Simulation summary

When B33 HfPt is calculated with r2SCAN+rVV10, the total magnetic moment per atom is 0.00 μB/atom.

We ran r2SCAN+rVV10 on ScTi2Sn in Cmcm, no. 63 and found that its V/N is 19.7 A^3/atom.

When Bi15GaZr16O56 in R-3m, no. 166 is calculated with r²SCAN, the E_f is -2.57 eV per atom.

When the (0001) surface of Ti5Ga4 in P63/mcm is calculated with r²SCAN, the work function Φ is 3.86 eV.

When Ca4PdCu3 in Pm, no. 6 is calculated with r²SCAN, the bulk modulus is 43 GPa.

When Lu2RuIr3 in P6_3/mmc, no. 194 is calculated with r²SCAN, the shear modulus of elasticity is 82 GPa and the modulus of elasticity is 218 GPa.

We ran r2SCAN+rVV10 on CsCu3O2 in P-3m1, no. 164 and found that its shear modulus of elasticity is 12 GPa and its modulus of elasticity is 31 GPa.

When Nb2Mn3Co in P6_3/mmc, no. 194 is calculated with r²SCAN, the elongation ratio of the Wulff shape is 1.08, the flatness of the crystal's equilibrium form is 1, the Wulff area fraction of the main facet family is 33 %, the area-weighted mean surface energy from the Wulff construction is 2.40 J/m^2, the formation energy at a particle size of 5 nm is 0.176 eV per atom and the Wulff shape sphericity Ψ is 0.97.

We ran r²SCAN on the (100) BaLa2O4 surface in Fd-3m, no. 227 (remark: may be polar) and found that its surface energy per unit area is 1.04 J/m^2.

When LaGaTeO6 in P-31c is calculated with r2SCAN+rVV10, the bulk modulus is 149 GPa.

We ran r²SCAN on ZrIr7N16 in P1, no. 1 and found that its theoretical density is 12.18 g cm⁻³, its energy above the convex hull of competing phases is 387 meV atom⁻¹, its atomisation energy per atom is 5.31 eV per atom and its DOS at the Fermi level is 0.18 per eV per atom.

When Li3Ga14 in R3m, no. 160 is calculated with r2SCAN+rVV10, the theoretical density is 4.99 g cm⁻³, the energy above the convex hull of competing phases is 17 meV atom⁻¹, the atomisation energy per atom is 2.94 eV per atom and the DOS at the Fermi level is 0.25 per eV per atom.

When AuCd-type MoPt is calculated with r²SCAN, the total magnetic moment per atom is 0.00 μB/atom.

We ran r²SCAN on Sc3Bi2S in P-3m1, no. 164 and found that its elongation ratio of the Wulff shape is 1.03, its flatness of the crystal's equilibrium form is 1, its Wulff area fraction of the main facet family is 100 %, its area-weighted mean surface energy from the Wulff construction is 0.452 J/m^2, its formation energy at a particle size of 5 nm is -1.085 eV per atom and its Wulff shape sphericity Ψ is 0.81.

We ran r²SCAN on stannite Cu2ZnSiTe4 in I-42m and found that its V/N is 26.6 A^3/atom.

We ran r²SCAN on Zr3PbC in Pnma and found that its bulk modulus is 139 GPa.

When the (110) Zr4TiSiSb2 surface in I4/mcm, no. 140 is calculated with r2SCAN+rVV10, the work function Φ is 4.04 eV.

When the (001) Sc5Sb4S surface in I4/mmm, no. 139 is calculated with r²SCAN, the surface energy per unit area is 0.48 J/m^2.

We ran RPBE on the (100) Sn4Se4Br surface in I4/m, no. 87 (remark: relaxed again to a volume 12% larger than its try's) and found that its E_ads of CO (RPBE) is -0.03 eV, its E_ads of COOH (RPBE) is 0.17 eV and its ΔE_CO* − ΔE_COOH* calculated with RPBE is -0.20 eV.

We ran r2SCAN+U on Y3CuO6 in P-1, no. 2 and found that its E_f is -3.12 eV per atom.

We ran r²SCAN on NaGe2N3 in Cmc2_1, no. 36 and found that its hydrogenic donor ionization energy ED is 52.6 meV, its effective donor Bohr radius aD is 15.0 Å and its static dielectric constant for point-charge screening is 9.1.

When ZrSnO4 in P2/c, no. 13 is calculated with r2SCAN+rVV10, the V/N is 12.1 A^3/atom.

We ran HSE06+D3 on trigonal GeSb4Te7 in P-3m1 and found that its total magnetic moment per atom is 0.00 μB/atom.

We ran RPBE on the (010) Mn5Al surface in Cmmm, no. 65 (remark: relaxed again to a volume 8% smaller than its try's) and found that its DFT-RPBE adsorption energy E_ads of H is -0.44 eV, its E_ads of NH (RPBE) is -0.81 eV and its ΔE_H* − ΔE_NH* from RPBE is 0.37 eV.

We ran r²SCAN on Er4Zr3O12 in P-1 and found that its shear modulus of elasticity is 84 GPa and its modulus of elasticity is 218 GPa.

When the (101) GeS2 surface in I-42d, no. 122 is calculated with r²SCAN, the surface energy per unit area is 0.55 J/m^2.

When antimony dissolved at low concentration in Co10GaB3 in Fm-3m, no. 225 is calculated with r²SCAN, the antimony heat of solution is 0.22 eV, the dissolution energy of antimony at saturation is 0.41 eV and the volume change per Sb solute atom is 4.2 Å3.

We ran r²SCAN on the (21-30) Zr6AlTe2 surface in P-62m, no. 189 and found that its surface energy per unit area is 1.33 J/m^2.

When La4NiSi5O18 in Pm, no. 6 is calculated with HSE06, the computed energy gap is 1.52 eV.

When Zr4ZnSi in P4/mcc, no. 124 is calculated with r²SCAN, the shear modulus of elasticity is 50 GPa and the modulus of elasticity is 131 GPa.

We ran r²SCAN on the (211) surface of Ti2CuSi2 in P4/mbm and found that its surface energy per unit area is 1.79 J/m^2.

When Tl2HgSnTe4 in I-42m, no. 121 is calculated with r2SCANh, the computed Eg^dir is 1.25 eV, the bandgap calculated with spin–orbit coupling (SOC) is 0.80 eV, the theoretical density is 7.59 g cm⁻³ and the energy above the convex hull of competing phases is -17 meV atom⁻¹.